rutile tin(IV) oxide, gallium on the tin site complexed with fluorine on the oxygen site, charge +1, spin 1/2, about Cs symmetry, nucleus: Sn with 6 O at 2.01 to 2.20 Å, 2.2 Å from the atom with the most spin
functional: r2SCAN on HSE06 geometries
remark: the isotropic part lacks core polarization
isotropic ¹¹⁹Sn hyperfine coupling constant A_iso: 111 MHz
anisotropic part (A∥ − a)/2 of the ¹¹⁹Sn hyperfine interaction: 4.66 MHz

monoclinic HfO2 (P21/c), Ta on Hf's site next to Zr on Hf's site, charge -1, spin 1, about C1 symmetry, nucleus: Hf with 7 O at 2.04 to 2.26 Å, 3.4 Å from the atom with the most spin
functional: HSE
remark: hardly checked against measurements for such a metal; the isotropic part lacks core polarization
isotropic component of the ¹⁷⁷Hf hyperfine tensor: 6.43 MHz
axial part (A∥ − A_iso)/2 of the ¹⁷⁷Hf hyperfine tensor: -0.13 MHz

hydroxylated β-Ga2O3(010), with 5.8 terminal OH and 5.8 bridging OH per nm², reaction O-H* + AlCl3 → O-AlCl2* + HCl (first ligand exchange), 1.37 nm² cell
functional: r2SCAN+rVV10
remark: not checked against measurements
adsorption energy prior to reaction, negative for binding: -2.48 eV
ΔE_rxn from the separated reactants to the separated products: -1.63 eV
energy change from the separated reactants to the separated products, at the energetically preferred site found: -2.47 eV
reaction energy ΔE, separated reactants → adsorbed products (before desorption): -2.13 eV
energy required to desorb the gaseous product: 0.50 eV

low quartz (silicon(IV) oxide), tin on the silicon site complexed with phosphorus on the silicon site, charge-state-specific ground-state geometry
functional: HSE
remark: the supercell may bias an open shell's anisotropy; not checked against measurements
formation energy change ΔE_form of the defect in charge state 0 for a -1.5% hydrostatic change in cell volume: 50 meV
formation energy change ΔE_form of the defect in charge state 0 for a +1.5% hydrostatic change in cell volume: -45 meV
formation energy at -2% (001) biaxial strain relative to the unstrained crystal, q = 0: 64 meV
formation energy at +2% (001) biaxial strain relative to the unstrained crystal, q = 0: -52 meV
change in defect formation energy at -1% strain under uniaxial stress along [100] for charge state 0, most favorable orientation: -20 meV
change in defect formation energy at +1% strain under uniaxial stress along [100] for charge state 0, most favorable orientation: -36 meV

zincblende gallium monoarsenide (F-43m), gallium on the arsenic site complexed with carbon on the arsenic site, 0 charge state, S = 1/2, symmetry close to Cs
functional: r2SCAN on HSE06 geometries
remark: probably depends on the cell's size
total net spin on arsenic atoms: 0.44 electrons
total net spin on carbon atoms: 0.00 electrons
total net spin on gallium atoms: 0.56 electrons

gold interstitial in amorphous SiO2, mean over the most stable site of each cell
functional: PBEsol on r2SCAN geometries
remark: not checked against measurements; a learned potential made the glass; inside a band
charge-state transition level (2+/+) referenced to the VBM: -0.76 eV

luzonite Ga3AlAs4 (P-43m), Cr on Al's site, an ordered alloy
functional: HSE
remark: this method missed its lab check on levels
ZPL energy for electron capture by the 0 charge state: 0.93 eV
structural relaxation energy after a defect of charge 0 captures an electron: 0.16 eV
mean phonon energy ħω for electron capture at q = 0: 22 meV
Huang–Rhys factor (lower bound) for electron capture in the 0 charge state: 6.9
classical CC-diagram barrier to nonradiative electron trapping by a defect of charge 0: 0.96 eV
vertical emission energy for radiative electron capture by the 0 state: 0.77 eV

amorphous Ga-Zn oxide (Ga:Zn = 1:2), O atom (bonded to 1 Ga and 3 Zn; 3.75 Å from the defect) at an O vacancy (charge 0; the missing O was bonded to 1 Ga and 2 Zn; nearest metals Ga at 1.5 Å, Zn at 1.5 Å, Zn at 2.1 Å, Ga at 3.2 Å and Zn at 3.4 Å)
functional: r²SCAN
remark: such values missed their lab check; a learned potential made the glass
¹⁷O quadrupolar coupling constant C_Q: 2.27 MHz
EFG asymmetry parameter η: 0.86